Simulation summary

Ta2MoPt (P4/mmm) | DFT-r2SCAN | density of states N(E) averaged over approximately E_F ± 0.4 eV 0.753 states/eV per atom
HfZrSe2Te2 (Pm) | DFT-r2SCAN | density of states N(E) averaged over approximately E_F ± 0.4 eV 0.146 states/eV per atom